DFT results

Al2ZnTeSe3 [P1, No. 1] / r²SCAN+rVV10 / distance to the next valence band 0.19 eV
La2PH2I [P-3m1, No. 164] / r²SCAN / distance to the next valence band 0.61 eV
AuBiO2 [R-3m, No. 166] / r²SCAN / distance to the next valence band 0.59 eV
C6H20N3O8P [P21, No. 4] / r²SCAN+rVV10 / distance to the next valence band 0.00 eV
YbCa2Sb2 [P-3m1, No. 164] / r²SCAN+rVV10 / distance to the next valence band 0.02 eV
ScLiK2P2 [Ibam, No. 72] / r²SCAN+rVV10 / distance to the next valence band 0.75 eV
C20H12N2O8 [P-1, No. 2] / r²SCAN+rVV10 / distance to the next valence band 0.28 eV
K2TeI6 (potassium hexaiodotellurate(IV)) [P21/c, No. 14] / r²SCAN+rVV10 / distance to the next valence band 0.00 eV
C9H12N4O [P21] / r²SCAN+rVV10 / distance to the next valence band 0.00 eV
MgCeS3 [P21/m, No. 11] / r²SCAN / distance to the next valence band 0.81 eV
AlBaBO4 [Cm, No. 8] / r²SCAN / distance to the next valence band 0.05 eV
Ca2Pb (dicalcium plumbide) [Pnma, No. 62] / r²SCAN / distance to the next valence band 0.63 eV